First-principles data

| crystal | symmetry | case | functional | remark | result |
|---|---|---|---|---|---|
| chromium gallium carbide MAX phase | P6₃/mmc, No. 194 | ε_biax = -3% in the (0001) plane, all other strains zero | DFT (r2SCAN) | - | average DOS within approximately ±0.2 eV of the Fermi level 0.609 states/eV per atom; energy difference ΔE with respect to the unstrained lattice 31.23 meV per atom; mean biaxial stress (tension positive) -16.39 GPa |
| AgInAl2Te4 | I-4 | - | DFT (r2SCAN) | doubtful: it relaxed to a cell whose proportions differ from the given one's by over 8% | mean atomic volume 32 Å3/atom |
| ScV2Ga4 | I4/mmm | - | AM05 | - | calculated band gap Eg 0.0 eV |
| MnAg₅Al | P4/mmm, No. 123 | - | SevenNet-l3i5 (machine-learned potential) | doubtful: it relaxed to a cell whose proportions differ from the given one's by over 8% | formation enthalpy 0.1 eV per atom |